We ran rVV10 on Bi3SbSe2Te4 (space group #160) (uniaxial strain ∥ [1-100]: +0.75%) and found that its strain energy Es is 0.274 meV atom⁻¹ and its axial stress under uniaxial loading (tensile positive) is 0.357 GPa.

We ran DFT (LDA) on h-BN (space group P63/mmc) (+1.5% shear strain between [11-20] and [1-100]) and found that its strain energy Es is 2.137 meV atom⁻¹ and its tangential stress is 5.240 GPa.

We ran PET-MAD-S 1.6 (machine-learned potential) on cubic TiAl3 ([110]–[001] shear strain: +3%) and found that its strain energy Es is 3.294 meV atom⁻¹ and its tangential stress is 2.248 GPa.

When orthorhombic LaScO3 (space group Pnma) (+0.8% biaxial strain in the (001) plane) is calculated with SevenNet-0 (machine-learned potential), the strain energy Es is 1.286 meV atom⁻¹ and the mean biaxial stress (tension positive) is 1.878 GPa.

When AgInTe2O8 (space group C2/m) (-1.5% biaxial strain in the (001) plane) is calculated with DFT-r2SCAN, the strain energy Es is 1.530 meV atom⁻¹ and the mean biaxial stress (tension positive) is -1.021 GPa.

We ran DFT-PBEsol on B2NP (space group I-42d) (-3.6% biaxial strain in the (001) plane, other dimensions held) and found that its strain energy Es is 45.53 meV atom⁻¹ and its mean biaxial stress (tension positive) is -25.51 GPa.

When Zr4P2Se3S (space group #6) (uniaxial strain ∥ [100]: -1.5%) is calculated with HSE06+D3(BJ), the strain energy Es is 2.304 meV atom⁻¹ and the axial stress under uniaxial loading (tensile positive) is -2.374 GPa.

When γ-Mg2GeO4 (under biaxial strain of -1% in the (001) plane) is calculated with PET-OMat-S (machine-learned potential), the strain energy Es is 1.873 meV atom⁻¹ and the mean biaxial stress (tension positive) is -2.921 GPa.

We ran PET-OMat-S+D3(BJ) (machine-learned potential) on RbNaZnS2 (space group #15) ([010]–[100] shear strain: +1.8%) and found that its strain energy Es is 0.371 meV atom⁻¹ and its tangential stress is 0.261 GPa.

When Cu3Ni3Sn2 (space group #69) (under biaxial strain of +3% in the (100) plane) is calculated with DFT-r2SCAN (remark: doubtful), the strain energy Es is 7.883 meV atom⁻¹.

We ran DFT-r2SCAN on InAlPAs (space group R3m) (-1% biaxial strain in the (0001) plane) and found that its strain energy Es is 2.465 meV atom⁻¹ and its mean biaxial stress (tension positive) is -1.634 GPa.

We ran DFT-r2SCAN on In3GaTeS3 (space group #6) (under biaxial strain of +1.5% in the (001) plane) and found that its strain energy Es is 1.598 meV atom⁻¹ and its mean biaxial stress (tension positive) is 0.643 GPa.

We ran DFT-r2SCAN on CdB2O4 (space group Cccm) (-1.6% uniaxial strain along [100]) and found that its strain energy Es is 3.549 meV atom⁻¹ and its axial stress under uniaxial loading (tensile positive) is -7.563 GPa.

When Mo2SSeTe2 (space group #160) ((0001) in-plane biaxial strain of +2.4%, no out-of-plane cell relaxation) is calculated with rVV10, the strain energy Es is 14.29 meV atom⁻¹ and the mean biaxial stress (tension positive) is 3.970 GPa.

When Li3Sc3Ag3Al2Ga (space group #44) (under biaxial strain of -1% in the (001) plane) is calculated with DFT-r2SCAN, the strain energy Es is 1.179 meV atom⁻¹ and the mean biaxial stress (tension positive) is -1.137 GPa.

When SnC (space group P3m1) (+0.8% biaxial strain in the (0001) plane) is calculated with MACE-MPA-0 (machine-learned potential), the strain energy Es is 1.587 meV atom⁻¹ and the mean biaxial stress (tension positive) is 1.910 GPa.